formula & space group & method & remark & computed band gap [eV] & measured \\
\hline
Mg2ZnN2 & I4/mmm & G0W0 with spin-orbit coupling & - & 1.61 & - \\
cerussite (PbCO3) & Pnma & HSE06 hybrid DFT & - & 4.51 & band gap 4.4 eV \\
BiTeO₄ & Cc, #9 & HSE06 hybrid DFT & - & 3.81 & - \\
Rb₂CdO₂ & Pbcn, #60 & DD-r2SCANH with spin-orbit coupling & - & 3.97 & - \\
GeS₂F₁₂ & Pnnm, #58 & HSE06 hybrid DFT & - & 7.25 & - \\
CuMn2O5 & C2/c & r2SCAN+U & - & 1.02 & - \\
AgNb3O8 & Ibam & r2SCAN meta-GGA & - & 1.90 & - \\
silver sulfide & Cmcm, #63 & HSEsol & - & 1.95 & Ag2S (P21/c): band gap 1.1 eV (approximate) \\
CaPtP & Pmc2₁, #26 & r2SCAN+rVV10 & - & 0.00 & - \\
La₂Si₃O₉ & P6₃/m, #176 & HSE06 hybrid DFT & - & 6.11 & - \\
BaSeO3 & P21/m & r2SCAN+rVV10 & - & 4.28 & - \\
arsenic pentasulfide & P2₁/c, #14 & r2SCAN meta-GGA & - & 2.13 & As2S5 (amorphous): optical gap 2.2 eV (optical absorption edge) \\
CdGaSbSe & R3m & r2SCAN+rVV10 & - & 0.61 & - \\
ZnHPO₄·H₂O & P-1, #2 & HSE06 hybrid DFT & - & 6.35 & - \\
KInO₂ & R-3m, #166 & r2SCANh & - & 3.67 & - \\
BaCd₂O₃ & Immm, #71 & evGW0 & - & 1.85 & - \\
Cu₂TiSe₃ & C2/m, #12 & HSE06 hybrid DFT & - & 0.96 & - \\
InAlSeS₂ & Cc, #9 & r2SCAN meta-GGA & - & 2.17 & - \\
Zn₆VO₄(PO₄)₃ & P1, #1 & HSE06 hybrid DFT & - & 5.19 & - \\
ZrSeS₂ & P2₁/m, #11 & HSE06 hybrid DFT & - & 1.28 & - \\
Dy3AlS6 & Cmc21 & HSE06 hybrid DFT & 4f levels left out & 3.17 & - \\
LaMgSi₂ & I4₁/amd, #141 & r2SCAN+rVV10 & - & 0.00 & - \\
Ga₂AlAs₃ & I-4m2, #119 & HSE06 hybrid DFT & - & 1.75 & - \\
SrHfTeO6 & P312 & HSE06 hybrid DFT & - & 4.61 & - \\